Computed values

| crystal | space group | theory | remark | E − E(I41md) [meV/atom] |
|---|---|---|---|---|
| ZrTe | P63mc | MS2 | doubtful: it includes the strain energy of another functional's geometry | 614.7 |
| HfPtO4 | C2/m, No. 12 | DFT-LDA | doubtful: it includes the strain energy of another functional's geometry | 181.2 |